Computed values

diamond cubic Si [Fd-3m], substitutional gold adjacent to substitutional carbon, charge 0, spin 1/2, about Cs symmetry, nucleus: Si with 4 Si at 2.35 to 2.38 Å, 7.63 Å from the atom with the most spin, mean of 2 alike; DD-PBE0 on HSE06 geometries; net spin on the atom (in its Voronoi cell) 0.017 electrons
4H-SiC, phosphorus substitutional on silicon adjacent to interstitial oxygen, 4H polytype, charge 0, spin 1/2, on the hexagonal site of Si, about Cs symmetry, nucleus: Si with 4 C at 1.88 to 1.90 Å, 2.71 Å from the atom with the most spin, mean of 2 alike; HSE (remark: this charge is never the stable one); net spin on the atom (in its Voronoi cell) 0.045 electrons; net s spin on the atom (in its PAW sphere) 0.004 electrons; net p spin on the atom (in its PAW sphere) 0.001 electrons; net d spin on the atom (in its PAW sphere) 0.010 electrons
monoclinic HfO2, lanthanum substitutional on hafnium adjacent to interstitial hydrogen, charge +1, spin 1/2, about C1 symmetry, nucleus: Hf with 7 O at 2.02 to 2.28 Å, 3.91 Å from the atom with the most spin; HSE; net spin on the atom (in its Voronoi cell) 0.005 electrons; net p spin on the atom (in its PAW sphere) 0.002 electrons; net d spin on the atom (in its PAW sphere) 0.002 electrons